Within r2SCAN on HSE06 geometries, Ag on Si's site in α-quartz SiO2 in P3221 (charge 0, spin 1/2, about C2 symmetry, nucleus: Ag with 4 O at 1.89 to 2.05 Å, part of the defect, 2.05 Å from the atom with the most spin) (remark: transition-metal guests' couplings missed their lab check; HSE06, which gave the structure, may spread the hole too far; the orbital term is left out, and may be large) is found to have a (A∥ − A_iso)/2 for ¹⁰⁷Ag of 20.1 MHz.